{"compound": "hexagonal close-packed metallic silver", "system": "at 1.5 GPa", "method": "DFT-LDA", "softest optical mode frequency at q = 0 (negative if unstable) [cm-1]": 84.72}
{"compound": "CuPt-ordered Ga0.5Al0.5As", "method": "r²SCAN", "computed energy band gap [eV]": 1.32}
{"compound": "Cd3STe2", "space_group": "I-4m2", "method": "GGA-PBEsol", "compression modulus [GPa]": 47}
{"compound": "wurtzite beryllium monosulfide", "method": "GLLB-SC", "hole effective mass (harmonic mean over directions) [m0]": 0.621}